compound, space group, system, experiment, method, result
LiH, No. 194, -, -, PBEsol, lowest optical phonon at the zone centre (negative if imaginary) 355.0 cm⁻¹
HfZrO4, No. 115, -3% (100) biaxial strain, -, PBEsol, lowest optical phonon at the zone centre (negative if imaginary) 72.94 cm⁻¹; mean electronic relative permittivity 5.466; long-wavelength refractive index (mean over directions) 2.338
Ta2MoZn, No. 225, -, -, PET-OMAD-S (machine-learned potential), lowest optical phonon at the zone centre (negative if imaginary) 103.8 cm⁻¹
InGaSeTe, No. 69, -, -, SevenNet-0 (machine-learned potential), lowest optical phonon at the zone centre (negative if imaginary) -38.56 cm⁻¹
trigonal Te, P3221, -, -, PET-MAD-S 1.6 (machine-learned potential), lowest optical phonon at the zone centre (negative if imaginary) 83.60 cm⁻¹
Ni4GeSi3, P21, -, -, SevenNet-l3i5 (machine-learned potential), lowest optical phonon at the zone centre (negative if imaginary) 59.04 cm⁻¹
CuSbPCl, No. 156, -, -, PBE+D3(BJ), lowest optical phonon at the zone centre (negative if imaginary) 40.26 cm⁻¹
Ti2SiGe, No. 47, -, -, PET-MAD-S 1.6 (machine-learned potential), lowest optical phonon at the zone centre (negative if imaginary) 98.55 cm⁻¹
SrSeS, No. 9, -, -, MACE-MPA-0 (machine-learned potential), lowest optical phonon at the zone centre (negative if imaginary) 47.67 cm⁻¹
Si2N2O, No. 36, uniaxial [100] strain of -2%, -, PET-OMat-S (machine-learned potential), lowest optical phonon at the zone centre (negative if imaginary) 159.3 cm⁻¹
B6P, No. 166, -, "refractive index 2.8 (at 589 nm, in the basal plane, 300 K)", PBEsol, lowest optical phonon at the zone centre (negative if imaginary) 324.2 cm⁻¹; mean electronic relative permittivity 7.626; long-wavelength refractive index (mean over directions) 2.761; birefringence (extraordinary less ordinary index) 0.001
ZrMo3N4, No. 65, -, -, PET-OMat-S (machine-learned potential), lowest optical phonon at the zone centre (negative if imaginary) -274.8 cm⁻¹
TiNbCN, No. 123, -, -, r2SCAN, lowest optical phonon at the zone centre (negative if imaginary) 231.1 cm⁻¹
NbReB4, No. 187, -, -, SevenNet-l3i5 (machine-learned potential), lowest optical phonon at the zone centre (negative if imaginary) -185.5 cm⁻¹
ThPtSn, No. 216, -, -, AM05, lowest optical phonon at the zone centre (negative if imaginary) 113.5 cm⁻¹; birefringence (extraordinary less ordinary index) 0.000
NaLiTa2O6, No. 38, -, -, SevenNet-0 (machine-learned potential), lowest optical phonon at the zone centre (negative if imaginary) -179.4 cm⁻¹
InBN2, No. 187, -, -, LDA, lowest optical phonon at the zone centre (negative if imaginary) -290.3 cm⁻¹
MoSeTe, No. 187, -, -, LDA, lowest optical phonon at the zone centre (negative if imaginary) 29.14 cm⁻¹
WSSe, -, "nanosheet, +2% in-plane uniaxial strain perpendicular to the shortest lattice vector", -, GFN1-xTB (tight binding), lowest optical phonon at the zone centre (negative if imaginary) 96.06 cm⁻¹
BaSiO3, No. 38, -, -, rigid-ion Morse (force field), lowest optical phonon at the zone centre (negative if imaginary) 139.3 cm⁻¹
ω-Ti, -, P = 4 GPa, -, PBEsol, lowest optical phonon at the zone centre (negative if imaginary) 139.5 cm⁻¹
cubic perovskite BaZrO3, -, "[111] axis strained by +2.4%, remaining dimensions unchanged", -, rigid-ion Morse (force field), lowest optical phonon at the zone centre (negative if imaginary) 120.7 cm⁻¹
Sc2GaAlN4, No. 156, P = 3 GPa, -, PET-OMat-S (machine-learned potential), lowest optical phonon at the zone centre (negative if imaginary) 98.53 cm⁻¹
EuGe2-type BaSi2, -, under +1.5% shear between [11-20] and [0001], -, PBE+D3, lowest optical phonon at the zone centre (negative if imaginary) 132.8 cm⁻¹